formula; space group; system; functional; remark; result
aluminum nitride; -; Sc_Al-O_N, charge state +1; DFT (r2SCAN); -; "Bader charge of Al (mean over 3 atoms 2.4 Å from the defect's centre) 2.41 e; Bader charge of N (mean over 3 atoms 2.6 Å from the defect's centre) -2.24 e; Bader charge of N (one atom 2.8 Å from the defect's centre) -2.40 e; Bader charge of N (mean over 4 atoms 3.2 Å from the defect's centre) -2.40 e; Bader charge of Al (one atom 3.3 Å from the defect's centre) 2.40 e; Bader charge of N (mean over 2 atoms 3.5 Å from the defect's centre) -2.40 e"
(Nd, Al) co-substituted perovskite CaTiO3 (2 Nd on Ca sites and 2 Al on Ti sites per 8 formula units); -; single SQS cell, stress σ = 0, SG Pm, pseudocubic setting with a ≤ b ≤ c; DFT-LDA; "not checked against measurements; the perovskite cell's tilts and polarity may come from its cation order"; "mean bond angle at the anions that join octahedra 155.5 degrees; largest deviation of a cell angle from 90° 0.8 degrees"
the reaction MoO2(acac)2* → MoO(acac)2* + O* on Mo(110) precovered with 24.0 B per nm²; -; 1.75 nm² cell, acac: acetylacetonate; r²SCAN+rVV10//rev-vdW-DF2; "the same calculation in rev-vdW-DF2 missed its lab check on clean surfaces' barriers; a ligand has nearly left the adsorbed molecule; the barrier may be too high, as the path starts above the reactants' lowest state; the search may have missed a lower arrangement of the layer"; activation barrier from the adsorbed reactant 1.51 eV
Ga2O3 in the amorphous phase; -; "Ga atom (bonded to 5 O; 3.69 Å from the defect) at an O vacancy (charge 0; the missing O was bonded to 3 Ga; nearest metals Ga at 1.6 Å, Ga at 1.8 Å, Ga at 2.1 Å, Ga at 3.1 Å and Ga at 3.3 Å)"; DFT (r2SCAN); "such values missed their lab check; a learned potential made the glass; the sign means little, as η is near 1"; "quadrupole coupling C_Q of ⁷¹Ga 16.8 MHz; field-gradient asymmetry η 0.99"
α-Al2O3; R-3c; Ga on Al's site next to a vacancy of O, charge +1, spin 1/2, about C1 symmetry, nucleus: Ga with 5 O at 1.90 to 2.06 Å, part of the defect and with the most spin; r²SCAN on HSE06 geometries; this charge is never the stable one; "quadrupole coupling eQVzz/h of ⁶⁹Ga 19.2 MHz; net spin on the atom (in its Voronoi cell) 0.320 electrons"
AlN, layered hexagonal, buckling suppressed by constraint, cation-site dopants Mg (25%) and W (8.33%); -; zero stress, one Al32Mg12W4N48 special quasirandom structure (SQS); DFT (r2SCAN); "not checked against measurements; a structure has almost no gap, so the k-mesh may be too coarse"; energy relative to the wurtzite phase 111.9 meV per formula unit
aqueous-phase oxidation of the Si-Si bond of SiH3-SiH3 (Si cluster model) by HO2⁻; -; no further explicit waters, etchant at 1 mol/L, an alternative to the lowest path found, multistep oxidation; ωB97M-V/SMD//B3LYP-D4; "this method missed its lab check; with so few waters the barrier may be far off"; Gibbs energy barrier at 25 °C (largest rise from the reactants or any minimum reached first) 32.8 kJ/mol
bare (10-10) face of GaN; -; "B atom (in B2H6; bonded to 3 H, and to N of the surface) of reacted B2H6 (rearranged), adsorbed at an areal density of 1.01/nm²"; HSE06 ΔSCF on r²SCAN+rVV10 geometries; "not checked against measurements; other products may be lower"; core-level B 1s binding-energy shift (relative to B bonded to 4 H and B in gaseous B2H6) -2.22 eV
F-43m AlSb containing 5.4×10²⁰ cm⁻³ of O_Sb defects (3.12% of Sb sites); -; neutral dopant superlattice, lattice fixed at the undoped r2SCAN+rVV10 value, 3m site, without SOC; DFT (r2SCAN); not checked against measurements; computed band gap of the undoped host 1.469 eV
monoclinic HfO2; P21/c; La on Hf's site next to Si on Hf's site, charge 0, spin 1/2, about C1 symmetry, nucleus: Hf with 7 O at 2.01 to 2.27 Å, 2.14 Å from the atom with the most spin; hybrid DFT (HSE06); "a lower, rearranged state exists; the isotropic part lacks core polarization"; "isotropic ¹⁷⁷Hf hyperfine coupling a -20.6 MHz; axial ¹⁷⁷Hf hyperfine coupling b (A∥ = a + 2b) 0.80 MHz"
amorphous indium gallium oxide with an atomic In:Ga ratio of 1:1; -; "metal with a share of the trapped electrons at interstitial H (charge -1; with two electrons trapped on metals)"; HSE06 on r²SCAN geometries; "such values missed their lab check; a learned potential made the glass; some sites may ionize in a larger cell; most sites include a lasting rearrangement of the glass; most sites are probably less stable than at charge +1"; "size of the quadrupole coupling C_Q of ⁷¹Ga (mean over 11 sites where that is Ga) 19.2 MHz; size of the quadrupole coupling C_Q of ⁷¹Ga (lowest of 11 sites where that is Ga) 9.0 MHz; size of the quadrupole coupling C_Q of ⁷¹Ga (highest of 11 sites where that is Ga) 30.9 MHz; scatter (1σ) of the size of the quadrupole coupling C_Q of ⁷¹Ga (over 11 sites where that is Ga) 6.7 MHz"
amorphous In-Ga-Zn oxide (In:Ga:Zn = 1:1:4); -; "Zn atom (with a share of the trapped electrons; neighbours O at 1.95, 2.00 and 2.09 Å; nearest metal Zn at 2.59 Å; 4.69 Å from the defect) at interstitial H (charge -1; as a hydroxyl; nearest metals Zn at 2.3 Å, Zn at 2.5 Å, Zn at 2.5 Å, Zn at 2.6 Å and Ga at 2.9 Å)"; DFT (r2SCAN); "not checked against measurements; a learned potential made the glass; it may ionize in a larger cell; metals trap two of the electrons, and in HSE06 such forms are almost never as stable as charge +1; includes a lasting rearrangement of the glass; without the cell's charged background, about 0.2 eV higher per unit of positive charge; with the core hole its sign may differ"; "initial-state Zn 1s binding-energy shift (relative to its element's mean in the defect-free film) 0.76 eV; initial-state Zn 1s binding-energy shift (relative to the same atom without the defect) 0.65 eV"